Q: What does r²SCAN+rVV10 with HSE06 band edges give for S_P in Sr5P8 [C2/m] (4i, frac. coords. 0.29 0 0.74, growth conditions minimizing the defect's E_form)?
A: The energy of formation for net charge +1 with the electron chemical potential at the VBM is 0.23 eV and the energy of formation for net charge -1 with the electron chemical potential at the VBM is 2.54 eV.

Q: What does r²SCAN+rVV10 with HSE06 band edges give for B_P in InP (at the allowed chemical potentials that minimize its formation energy) (remark: further charges may be stable)?
A: The energy of formation for net charge 0 with the electron chemical potential at the VBM is 3.52 eV, the energy of formation for net charge -1 with the electron chemical potential at the VBM is 3.63 eV and the energy of formation for net charge -2 with the electron chemical potential at the VBM is 4.40 eV.

Q: What does r²SCAN with HSE06 band edges give for Va_O in BaAl4O7 [Pmn21] (4b (0.13 0.73 0.83), allowed μ_i giving the lowest defect E_form) (remark: further charges may be stable)?
A: The energy of formation for net charge +2 with the electron chemical potential at the VBM is -7.04 eV, the energy of formation for net charge +1 with the electron chemical potential at the VBM is -2.57 eV and the energy of formation for net charge 0 with the electron chemical potential at the VBM is 0.70 eV.

Task: estimate the r²SCAN with HSE06 band edges result for F on O's site in Sr2Zr3O8 [C2/m] (site 8j at 0.1 0.22 0.89, in the growth that favours it most) (remark: further charges may be stable).
Answer: energy of formation for net charge +1 with the electron chemical potential at the VBM -3.95 eV and energy of formation for net charge 0 with the electron chemical potential at the VBM 0.83 eV

Q: What does r²SCAN with HSE06 band edges give for Ga_Ge in tetragonal GeO2 (at the allowed chemical potentials that minimize its formation energy) (remark: further charges may be stable)?
A: The energy of formation for net charge 0 with the electron chemical potential at the VBM is 1.91 eV and the energy of formation for net charge -1 with the electron chemical potential at the VBM is 2.57 eV.

Q: What does r²SCAN+rVV10 with HSE06 band edges give for O on Cl's site in Ca3AsCl3 [Pm-3m] (in the growth that favours it most) (remark: further charges may be stable)?
A: The energy of formation for net charge 0 with the electron chemical potential at the VBM is 2.32 eV and the energy of formation for net charge -1 with the electron chemical potential at the VBM is 2.88 eV.

Q: What does r²SCAN with HSE06 band edges give for F on S's site in Bi4Cu4S9 [Pnma] (site 4c at 0.03 0.25 0.88, in the growth that favours it most)?
A: The energy of formation for net charge +1 with the electron chemical potential at the VBM is -0.16 eV and the energy of formation for net charge -1 with the electron chemical potential at the VBM is 2.03 eV.

Task: estimate the r²SCAN with HSE06 band edges result for Cl_O in zircon-type TbPO4 (at the allowed chemical potentials that minimize its formation energy).
Answer: energy of formation for net charge +1 with the electron chemical potential at the VBM -0.97 eV, energy of formation for net charge 0 with the electron chemical potential at the VBM 3.90 eV and energy of formation for net charge -1 with the electron chemical potential at the VBM 8.03 eV